Crystal  Space group  Functional  Shortest Mg nearest-neighbour distance [Å]  Longest Mg–X distance (X = first-shell neighbor) [Å]
monoclinic MgHfSiO5  Cc, monoclinic  r²SCAN  1.958  2.199
monoclinic Mg3Te2S  Cc, monoclinic  r²SCAN  2.475  2.810